DFT results

intermetallic Fe4Ni5Pt4 (I4/m) by DFT (r2SCAN) -> formation energy per atom -0.20 eV/atom
Ca2GeP2 (P21/c) by DFT (r2SCAN) -> formation energy per atom -0.97 eV/atom
scandium hafnium copper germanide (ScHfCu2Ge2) (P3m1) by DFT (r2SCAN) -> formation energy per atom -0.58 eV/atom
Ba2LaFe3O8 (P4/mmm) by r2SCAN+U -> formation energy per atom -2.54 eV/atom
rubidium terbium cadmium bromide (RbTbCdBr6) (P-31c) by r2SCAN+rVV10 -> formation energy per atom -1.74 eV/atom
sodium copper hafnium sulfide (NaCuHfS3) (Cmcm) by DFT (r2SCAN) -> formation energy per atom -1.40 eV/atom
YSb4Te7 (P-3m1) by r2SCAN+rVV10 -> formation energy per atom -0.38 eV/atom
intermetallic Hf6Co7Ga16 (Fm-3m) by DFT (r2SCAN) -> formation energy per atom -0.37 eV/atom